DFT results

4H-silicon carbide in No. 186, interstitial ruthenium (Ru(i)), 4H polytype, charge -1, spin 1/2, about C1 symmetry, nucleus: Si with 3 C at 1.85 to 1.96 Å and 1 Ru at 2.16 Å, 2.16 Å from the atom with the most spin by HSE06 hybrid DFT (remark: the isotropic part lacks core polarization) -> ²⁹Si HFC Axx (principal value of smallest magnitude) -25.8 MHz, ²⁹Si A-tensor principal component of second-largest magnitude -29.0 MHz, ²⁹Si HF tensor principal value Aii (largest in magnitude) -42.3 MHz
Si (silicon), interstitial rhodium (Rh(i)), charge +1, spin 1, about Td symmetry, nucleus: Si with 4 Si at 2.33 to 2.35 Å, 4.82 Å from the atom with the most spin, mean of 4 alike by HSE06 hybrid DFT (remark: the isotropic part lacks core polarization) -> ²⁹Si HFC Axx (principal value of smallest magnitude) 3.25 MHz, ²⁹Si A-tensor principal component of second-largest magnitude 3.25 MHz, ²⁹Si HF tensor principal value Aii (largest in magnitude) 3.94 MHz